First-principles data

Crystal	Space group	System	Theory	Heat of solution of C on N's site [eV]	Heat of solution of C on N's site at saturation [eV]	Change of volume by one atom of C on N's site [Å³]
Zr$_7$N$_8$	P$\bar{1}$	dilute limit of C doping	r2SCAN meta-GGA	0.83	0.83	2.2